First-principles data

β-Si3N4, vacancy–O complex (V_Si–O_i)
functional: PBE0
remark: v_Si–O_i(0) can rearrange into a lower defect; v_Si–O_i(-1) can rearrange into a lower defect; v_Si–O_i can rearrange into a lower defect
ε(-/0) − Ev: 1.81 eV

BaSrTi2O6 [P4/mmm], neutral Ti vacancy, Ti-rich
functional: DFT (r2SCAN)
ΔEf: 13.76 eV

orthorhombic BaAu2GeS4 [C2221, No. 20], (001) facet, terminated by half a layer of Ba, with S beneath, from the bulk band edges
functional: DFT (r2SCAN)
valence band maximum below the vacuum level: 3.85 eV

orthorhombic Cu3SbSe3 [Pnma, No. 62], Se vacancy (V_Se), site 8d at 0.16 0.06 0.84, in the growth that favours it most
functional: r2SCAN with HSE06 band edges
remark: further charges may be stable
energy of formation for net charge 0 with the electron chemical potential at the VBM: 1.72 eV

trigonal AlSiO3 [P-31m, No. 162], O vacancy (V_O), in the growth that favours it most
functional: r2SCAN with HSE06 band edges
energy of formation for net charge +2 with the electron chemical potential at the VBM: -1.94 eV
energy of formation for net charge +1 with the electron chemical potential at the VBM: -0.14 eV
energy of formation for net charge 0 with the electron chemical potential at the VBM: 2.11 eV
energy of formation for net charge -1 with the electron chemical potential at the VBM: 7.96 eV

trigonal Pb2(BO3)Br [P321, No. 150], Si at the B position (Si_B)
functional: r2SCAN with HSE06 band edges
0–0 transition energy for hole capture starting from charge state -1: 3.00 eV
relaxation energy E_rel (hole capture, initial charge -1): 1.24 eV
emission peak energy for radiative hole capture in charge state -1: 1.76 eV
emission FWHM at 300 K for hole capture in charge state -1: 0.66 eV

Cu2AuPS4 [I-42m], (001) surface, ending in half a plane of Cu over 2 S
functional: DFT (r2SCAN)
outward relaxation of surface Cu atoms relative to the slab center: -1.00 Å

tetragonal La2Pd2AsPO2 [P4mm, No. 99], (101) facet, La-terminated, with PdO and P beneath and, on the other side, La-terminated, with PdO and As beneath
functional: DFT (r2SCAN)
surface energy γ̄ (mean of top and bottom surfaces): 0.92 J/m2
directionally averaged mean tensile surface stress f: 0.4 N/m

BaNb2O4 [Pbcm], Cl on O's site, site 4d at 0.48 0.65 0.25
functional: hybrid DFT (HSE06)
ε(0/+) − Ev: 0.58 eV
Ec − ε(0/+): 0.88 eV
ε(-/0) − Ev: 0.66 eV
Ec − ε(-/0): 0.80 eV

hexagonal AcCl3 [P63/m, No. 176], H interstitial (H_i), in the growth that favours it most
functional: r2SCAN+rVV10 with HSE06 band edges
formation energy (EF = Eg/2): 2.17 eV

triclinic RuP3 [P-1, No. 2], Si at the P position (Si_P), site 2i at 0.16 0.78 0.34, in the growth that favours it most
functional: r2SCAN with HSE06 band edges
formation energy (EF = Eg/2): 0.45 eV

orthorhombic Cu2NiF5 [Cmcm, No. 63]
functional: DFT (r2SCAN)
average volume per atom: 12.8 Å³/atom

cubic Li15Pd4 [I-43d, No. 220], copper dissolved at low concentration
functional: DFT (r2SCAN)
remark: it replaces Li
ΔH_sol at saturation: 0.17 eV
solute relaxation volume: -9.7 Å³ per solute atom

α-As2Te3 [C2/m], (001) surface, ending in As over Te
functional: r2SCAN+rVV10
outward relaxation of surface As atoms relative to the slab center: -0.20 Å

tetragonal Ag2AlBSe4 [I-4, No. 82], Se vacancy (V_Se)
functional: r2SCAN with HSE06 band edges
ε(0/2+) − Ev: 0.67 eV
Ec − ε(0/2+): 1.69 eV
ε(-/0) − Ev: 1.70 eV
Ec − ε(-/0): 0.66 eV
ε(2-/-) − Ev: 2.27 eV
Ec − ε(2-/-): 0.09 eV

tetragonal Cu4TiSe4 [I-42m, No. 121], (101) facet, terminated by half a layer of Cu, with Se, Cu, Se and CuTi beneath, from the bulk band edges
functional: DFT (r2SCAN)
valence band maximum below the vacuum level: 4.87 eV

SmRhSi3 [I4mm], (101) surface, ending in half a plane of Sm over Si
functional: DFT (r2SCAN)
surface energy γ̄ (mean of top and bottom surfaces): 1.41 J/m2
directionally averaged mean tensile surface stress f: 1.6 N/m

stibnite Sb2S3 [Pnma], P on S's site, site 4c at 0.38 0.25 0.56
functional: r2SCAN+rVV10 with HSE06 band edges
photoluminescence linewidth at 300 K for recombination of a conduction-band electron with the defect in charge state 0: 0.37 eV

orthorhombic Sc2SeS2 [Immm, No. 71], (010) facet, Sc2SeS2-terminated, with Sc2SeS2 beneath, from the bulk band edges
functional: DFT (r2SCAN)
electron affinity: 4.37 eV

cubic YPd3S4 [Pm-3n, No. 223], neutral S vacancy (V_S), S-rich
functional: DFT (r2SCAN)
unrelaxed E_form: 2.86 eV
ΔM_tot: 0.0 μ_B

orthorhombic CsTmZnSe3 [Cmcm, No. 63], Zn antisite on the Tm site (Zn_Tm), in the growth that favours it most
functional: r2SCAN+rVV10 with HSE06 band edges
energy of formation for net charge +1 with the electron chemical potential at the VBM: 1.07 eV
energy of formation for net charge 0 with the electron chemical potential at the VBM: 1.12 eV
energy of formation for net charge -1 with the electron chemical potential at the VBM: 1.97 eV

diamond-cubic C, diffusion of C-site As via C vacancies, singly negative
functional: hybrid DFT (HSE06)
remark: r2SCAN's barrier changed by -0.77 eV from the smaller supercell to the larger, so it may not be converged in the cell's size; r2SCAN's value in the smaller cell, where this and the later corrections are taken, differs from the larger cell's by 0.47 eV; this method missed its lab check
3D migration barrier: 8.66 eV

LiInP2O7 [P21], (100) surface, ending in O over O
functional: DFT (r2SCAN)
outward relaxation of surface O atoms relative to the slab center: -0.11 Å

Pt2ZrAl [P63/mmc], (10-10) surface, ending in 2 Al over Pt2Zr and, on the other side, ending in Pt2Zr over Pt2Zr
functional: DFT (r2SCAN)
surface energy γ̄ (mean of top and bottom surfaces): 2.07 J/m2
directionally averaged mean tensile surface stress f: 0.9 N/m